First-principles data

At the PBE level, CaPbTe$_{2}$ [P4/mmm, No. 123] shows an elastic stiffness constant C$_{33}$ of 94.66 GPa, an elastic stiffness constant C$_{44}$ of 13.51 GPa, a Poisson's ratio from the Hill-averaged bulk and shear moduli of 0.256, a speed of sound (longitudinal, polycrystalline) of 3.341 km/s, a polycrystalline shear wave velocity of 1.913 km/s and a θ$_{D}$ from elastic constants of 194.9 K.

According to PBEsol, Ga2AlNAs2 [P3m1] has an elastic stiffness constant C$_{33}$ of 191.9 GPa, an elastic stiffness constant C$_{44}$ of 38.89 GPa, a Poisson's ratio from the Hill-averaged bulk and shear moduli of 0.309, an empirical-model Hv of 5.841 GPa, a speed of sound (longitudinal, polycrystalline) of 5.298 km/s and a polycrystalline shear wave velocity of 2.783 km/s.

According to LDA, PbSi$_{2}$C$_{3}$ [I-4m2, No. 119] has an elastic stiffness constant C$_{33}$ of 304.6 GPa and an elastic stiffness constant C$_{44}$ of 172.9 GPa.

According to PBEsol, ordered Cd$_{0.5}$Zn$_{0.5}$HfO$_{3}$ [R3, No. 146] has an elastic stiffness constant C$_{33}$ of 191.7 GPa, an elastic stiffness constant C$_{44}$ of 28.54 GPa, a Poisson's ratio from the Hill-averaged bulk and shear moduli of 0.370, a speed of sound (longitudinal, polycrystalline) of 5.039 km/s, a polycrystalline shear wave velocity of 2.291 km/s and a θ$_{D}$ from elastic constants of 334.6 K.